First-principles data

Task: estimate the r²SCAN result for bcc Mo symmetric tilt Σ9 (114)/[11̄0] GB with Ir solute (optimal segregation site, A = 0.84 nm² per solute atom).
Answer: d_min(Ir-Mo) at the Ir solute 2.52 Å, net atomic charge of the Ir solute (Bader) -1.54 e and Voronoi volume of the Ir solute 14.8 Å³